* hydroxylated α-cristobalite SiO2(101) (single silanols, 4.9 OH/nm²), band of the O-O stretch of OH bonded to Hf and O (one mode per cell) at the reacting site after the step O-HfCl3* + H2O2 → O-HfCl2(OOH)* + HCl (earlier: HfCl4 binds at O-H and loses Cl as HCl), 1.6 nm² supercell: r²SCAN+rVV10 (remark: not checked against measurements; the product may have lower forms) infrared intensity per cell for polarization perpendicular to the surface 2.1 km/mol
* β-Si3N4(0001) with 6.0 NH2 and 6.0 NH per nm², band of the Hf-N stretch of NH2 bonded to Hf (one mode per cell) at the reacting site before the step N-Hf(NH2)(NEtMe)2* + NH3 → N-Hf(NH2)2(NEtMe)* + HNEtMe (earlier: Hf(NEtMe)4 binds at N-H and loses NEtMe as HNEtMe, then NH3 replaces the grafted group's NEtMe with NH2, releasing HNEtMe), 1.5 nm² cell: DFT-PBEsol (remark: not checked against measurements; less sure, as it couples to atoms that were held) infrared intensity per cell for polarization perpendicular to the surface 0.5 km/mol
* amorphous InGaZnO4 with 6.9 OH per nm², band of the twist of CH2 bonded to C and N (mixed with the wag of CH2 bonded to C and N; the higher in wavenumber of 2 such; one mode per cell) at the reacting site before the step O-SiH2(NEt2)* + H2O → O-SiH2(OH)* + HNEt2 (earlier: SiH2(NEt2)2 binds at O-H and loses NEt2 as HNEt2), 1.2 nm² cell: r²SCAN+rVV10 (remark: not checked against measurements; one small patch, and a learned potential made the glass) infrared intensity per cell for polarization perpendicular to the surface 0.1 km/mol
* otherwise H-covered Ge(110), band of the bend of GeH bonded to three Ge (4 modes per cell) at the reacting site before the step GeH3* → GeH* + H2(g) (at two bonded surface atoms (Ge-GeH3 and Ge-H)), 1.4 nm² cell: r²SCAN+rVV10 (remark: not checked against measurements) infrared intensity per cell for polarization perpendicular to the surface 2.5 km/mol
* otherwise H-terminated Si(001)-2×1, band of the symmetric C-H stretch of CH3 bonded to Si (one mode per cell) at the reacting site after the step SiH3CH3(g) → SiH2CH3* + H* (at the two atoms of one dimer (bare Ge and bare Ge)), 2.4 nm² supercell: DFT-PBEsol (remark: not checked against measurements; the product may have lower forms) infrared intensity per cell for polarization perpendicular to the surface 0.2 km/mol
* pristine Mo(110), band of the symmetric C-H stretch of CH3 bonded to C (2 modes per cell) at the reacting site after the step SiH3(NiPr2) → SiH3* + NiPr2*, 1.1 nm² supercell: rev-vdW-DF2 (remark: not checked against measurements; the product may have lower forms) infrared intensity per cell for polarization perpendicular to the surface 10 km/mol
* bare Ru(0001), band of the symmetric Ru-F stretch of F bonded to three Ru (3 modes per cell) at the reacting site after the step WF4* → WF3* + F* (earlier: WF6 dissociates at its bond to F, then the fragment gives F to the face), 1.0 nm² cell: rev-vdW-DF2 (remark: not checked against measurements; the product may have lower forms) infrared intensity per cell for polarization perpendicular to the surface 14 km/mol
* hydroxylated m-HfO2(001) with 7.6 bridging OH/nm², band of the antisymmetric Hf-O stretch of O bonded to three Hf (mixed with the skeletal bend at Hf bonded to three Cl and three O; the lower in wavenumber of 2 such; one mode per cell) at the reacting site before the step O-H* + O-HfCl3* → (O)2HfCl2* + HCl (earlier: HfCl4 binds at O-H and loses Cl as HCl; one surface proton had also moved), 1.1 nm² supercell: DFT-PBEsol (remark: not checked against measurements; less sure, as it couples to atoms that were held) infrared intensity per cell for polarization perpendicular to the surface 12 km/mol
* hydroxylated α-Al2O3(0001), with 15.3 bridging OH per nm², band of the bend of OH bonded to two Al and Zn (mixed with the bend of OH bonded to two Al; the highest in wavenumber of 3 such; one mode per cell) at the reacting site after the step O-SiMe3* + ZnEt2 → O-ZnEt* + SiMe3Et (earlier: SiMe3(NMe2) binds at O-H and loses NMe2 as HNMe2), 1.4 nm² cell: rev-vdW-DF2 (remark: not checked against measurements; the product may have lower forms) infrared intensity per cell for polarization perpendicular to the surface 0.4 km/mol
* GaAs(110), with one OH on each top Ga and one H on each top As, band of the antisymmetric Si-C stretch of CH3 bonded to Si (mixed with the rock of CH3 bonded to Si; 2 modes per cell) at the reacting site after the step O-H* + SiMe3(NMe2) → O-SiMe3* + HNMe2, 1.4 nm² cell: DFT-PBEsol (remark: not checked against measurements; the product may have lower forms) infrared intensity per cell for polarization perpendicular to the surface 0.0 km/mol